DFT results

Crystal, Case, Method, Remark, "log₁₀ of the net reaction rate per surface site (s⁻¹) at 150 °C, side reactions ignored", "log₁₀ of the net reaction rate per surface site (s⁻¹) at 250 °C, side reactions ignored", "log₁₀ of the net reaction rate per surface site (s⁻¹) at 350 °C, side reactions ignored"
amorphous SiO2 with 4.1×10¹⁴ OH/cm², "reaction O-H* + Ru(tmm)(CO)3 → O-Ru(CO)3(tmm·H)* (Ru(tmm)(CO)3 = tricarbonyl(trimethylenemethane)ruthenium) at a full inhibitor layer of butyl(dimethylamino)dimethylsilane (bound by SiMe2(nBu)(NMe2) + H* → SiC6H15* + C2H7N; 2.1 per nm²), less one molecule per cell,, 10 Pa gas pressure, 1.45 nm² cell", transition-state theory on r2SCAN+rVV10, "not checked against measurements; from a constrained structure, not a true saddle; one patch of a glass that a learned potential made; the product can fall back, so it assumes a further step that takes 1 s; the slab has a lower form; with estimated vibrations", -9.2, -9.2, -10.0